Computed values

crystal  case  theory  remark  net Mo growth per cycle (300 °C) [atoms/nm²]
thermal atomic layer deposition of molybdenum on Mo(110) from alternating pulses of MoI4 and AlH3(N(CH3)3)  doses: 10 Pa for 2 s then 100 Pa for 10 s, with 5 s purges  a mean-field microkinetic model on optB88-vdW//rev-vdW-DF2 (worse than guessing on published processes)  this model missed its lab check; some by-products' volatility is assumed; saturation is unsure, as dense layers rebuild the surface; the cycles deposit an excess of the co-reactant's metal, off the film's composition, with solid C favoured; the co-reactant alone keeps depositing its own metal  24